Calculated properties

Task: estimate the DFT (PBE) result for tetragonal Lu2SeS in #123.
Answer: bulk elastic modulus 92 GPa

Q: What does PET-OMAD-S (machine-learned potential) give for AgLiS in F-43m?
A: The bulk elastic modulus is 55 GPa.